Computed values

At the DFT-r2SCAN level, a (110)-oriented surface of Cd1 Cu2 S2 Si1 Te2 [Fmm2, orthorhombic] (5.8 Å film) shows an ionization potential of 5.77 eV.
According to DFT-PBEsol, lead incorporated on the indium sublattice (site 3 of 3) in In6 Ni1 [P4/mmm, tetragonal] (1 in 24) has a density of states within about 0.4 eV of the Fermi level of 0.494 states/eV per atom.
At the DFT-r2SCAN level, a (110)-oriented surface of Mo1 Nb1 W2 [F-43m, cubic] (11.2 Å film) shows a work function of 4.63 eV.
At the MACE-MPA-0 (machine-learned potential) level, Ti4V3C3N4 [R3m] shows a bulk modulus of 284 GPa.
At the DFT-PBEsol level, the (11-20) surface of RbZnP [P-6m2] (12.2 Å film) shows an electron affinity of 2.26 eV.
According to PET-OMAD-S+D3(BJ) (machine-learned potential), Sb4S2SeTe3 [Cm] has a volume of 26.2 Å³ per atom.
At the r2SCAN+D3(BJ) level, arsenic trisulfide [C2/m, monoclinic] shows a mean distance from S to its 3 nearest neighbours of 2.490 Å.
According to DFT-PBEsol, Mo12NiPtGa2 [Fm-3] has a volume of 14.8 Å³ per atom.
At the HSE06+D3 level, a 2D sheet of Hf1 S6 Zr2 [R-3, rhombohedral] (1 layer) shows a cleavage energy of 0.24 J/m².
At the DFT-PBEsol level, a (0001)-oriented surface of Cu1 Zn6 Zr2 [P-3m1, trigonal] (11.0 Å film) shows a computed band gap of 0.00 eV.
According to rVV10, a 2D sheet of chromium sulfide chloride [P3m1, trigonal] (1 layer) has a cleavage energy of 0.35 J/m².
According to r2SCAN+SOC, a (001)-oriented surface of C2 Nb1 Ta1 [I41/amd, tetragonal] (4.4 Å film) (remark: doubtful) has a work function of 3.23 eV.
According to WC, the (100) surface of BaAg4Sb2 [P42/mnm] (12.7 Å film) has a work function of 4.16 eV.
According to DFT-r2SCAN, a (001)-oriented surface of Co2 Cu3 Pt2 [C2/m, monoclinic] (11.9 Å film) has a computed band gap of 0.00 eV.
According to DFT-r2SCAN, Co1 Fe1 Hf1 Si2 [I-4m2, tetragonal] has a density of states within about 0.2 eV of the Fermi level of 0.443 states/eV per atom.
According to PET-OMat-S (machine-learned potential), a neutral arsenic antisite on the antimony site (site 1 of 4) in As1 Ga8 Sb7 [Amm2, orthorhombic] (32-atom cell, from the pure elements) has a defect formation energy of -0.23 eV.
According to DFT-r2SCAN, Ge3 Si9 Sn4 [Pm, monoclinic] has a lattice constant a of 7.079 Å, a lattice constant b of 4.074 Å and a lattice constant c of 13.46 Å.
At the PBEsol+D3(BJ) level, zinc incorporated on the copper sublattice in Ag1 Cu1 Ga1 In1 Se4 [I-4, tetragonal] (1 in 4) (remark: doubtful: it includes the strain energy of another functional's geometry) shows a substitution energy of -0.03 eV.
At the HSEsol+SOC level, a (010)-oriented surface of Pb1 Se6 Sn5 [C2/m, monoclinic] (19.0 Å film) (remark: doubtful: it includes the strain energy of another functional's geometry) shows a surface energy of 0.42 J/m².
At the DFT-PBEsol level, a (11-20)-oriented surface of Ag1 Cu1 Zn2 [R-3m, rhombohedral] (4.1 Å film) (remark: doubtful) shows a density of states within about 0.2 eV of the Fermi level of 0.390 states/eV per atom.
At the DFT-HSE06 level, a (11-20)-oriented surface of Mo4 Nb1 Ru2 Ti1 [R-3m, rhombohedral] (8.8 Å film) (remark: doubtful: it includes the strain energy of another functional's geometry) shows a surface energy of 2.63 J/m².
At the PET-MAD-S 1.6 (machine-learned potential) level, a neutral Sr vacancy in SrNiCu2 [R3m] (32-atom cell, from the pure elements) shows a defect formation energy of 2.90 eV.
According to DFT-HSE06, InGaS2 [P21/m] has a volume of 29.1 Å³ per atom.
At the vdW-DF3-opt2 level, I4 Mo1 O1 [I4/m, tetragonal] shows a density of states within about 0.4 eV of the Fermi level of 0.572 states/eV per atom.
At the DFT-HSE06 level, a (101)-oriented surface of Al1 Cr4 Nb5 [P4/mmm, tetragonal] (12.2 Å film) shows a net moment of 0.50 μB per atom.
At the DFT-r2SCAN level, Ga3 Sb3 Y10 [P-62m, hexagonal] shows a lattice constant a of 8.757 Å and a lattice constant c of 6.532 Å.
At the DFT-HSE06 level, a neutral Sc-on-In antisite in Sc4Pd2AgIn [R-3m] (32-atom cell) (remark: doubtful: the average over energy may be far from the value at the Fermi level itself, and can even change the other way) shows a density of states within about 0.4 eV of the Fermi level of 0.527 states/eV per atom.
According to SOGGA, a (100)-oriented surface of Mo9 W2 [C2/m, monoclinic] (9.6 Å film) has a work function of 4.38 eV.
According to r2SCAN+SOC, the (11-20) surface of HfWSi2C4 [P3m1] (6.4 Å film) has a computed band gap of 0.00 eV.
At the DFT (LDA) level, aluminum incorporated on the zinc sublattice (site 1 of 3) in Mg1 O2 Zn1 [P3m1, trigonal] (11.1% Al) shows a computed widest gap near the Fermi level of 1.712 eV and a computed gap between filled and empty levels of 0.000 eV. When Mg0.5Zn0.5O (alloy) is measured, the band gap is 4.5 eV (film).
According to DFT-r2SCAN, a neutral Sr-on-Au antisite in Sr2Pt3AuAs4 [P-4m2] (40-atom cell, from the pure elements) has a defect formation energy of -0.50 eV.
At the DFT-r2SCAN level, phosphorus incorporated on the nitrogen sublattice (site 1 of 2) in C3 N4 Zr7 [C2/m, monoclinic] (1 in 12) shows a lattice constant a of 5.730 Å, a lattice constant b of 3.309 Å, a lattice constant c of 19.00 Å, a mean distance from the doped site to its 6 nearest neighbours of 2.496 Å and a change in volume per atom of 2.351 %.